DFT results

compound, symmetry, functional, remark, magnetic moment [μ_B/atom]
O3-NaScO2, -, r2SCAN+rVV10, -, 0.00
monoclinic As2Se3, "P2_1/c, monoclinic", r2SCAN+rVV10, -, 0.00
Nb3Mn3C, Fd-3m, DFT-PBEsol, -, 0.38
Sc5 Te2, "Cmcm, orthorhombic", DFT-r2SCAN, the magnetic order is undecided, 0.16